{"compound": "5-atom Sn cluster on the bare, p(2×2)-reconstructed Si(100) surface with buckled dimers", "system": "lowest form found, unreacted with the surface", "method": "rev-vdW-DF2", "remark": "the same calculation in r2SCAN+rVV10 missed its lab check; the flat form isn't level", "energy to split into adsorbed clusters of 3 and 2 atoms [eV]": 0.63}